Simulation summary

A N dopant on a Se site neighboring a Nb dopant on a W site in 2H-WSe2 in P6_3/mmc (2H, expt. lattice constants, q = -1, Cs defect symmetry) was studied in HSE06, where its mean distance from N to 2 W neighbours (for the defect's N) equals 1.989 Å.